Simulation summary

Rb3RhH6 (Fm-3m), (110) surface, 12.2 Å film by r2SCAN -> electron affinity 1.1 eV
WMo2S5Te (Cm), sheet, 2 layers by PBEsol (remark: doubtful) -> electron affinity 3.7 eV
Nb2Mo2O11 (R-3m), sheet, 1 layer by HSE06+D3 -> electron affinity 6.1 eV
InAl3P2As2 (Cm), (010) surface, 6.0 Å film by N12-SX -> electron affinity 4.7 eV
NaTlO<sub>2</sub> (101) (I4<sub>1</sub>/amd, no. 141), slab thickness = 8.5 Å by r2SCAN+rVV10 -> electron affinity 3.5 eV
Ag<sub>2</sub>CdGeS<sub>4</sub> (100) (I-42m, no. 121), slab thickness = 13.9 Å by HSE06 -> electron affinity 5.1 eV
Sr<sub>2</sub>SbBr (101) (I4<sub>1</sub>/amd, no. 141), slab thickness = 11.6 Å by PBEsol -> electron affinity 1.9 eV
CdSbI (P2<sub>1</sub>/m, no. 11), atomically thin sheet, 1-layer by r2SCAN+D3(BJ) -> electron affinity 4.6 eV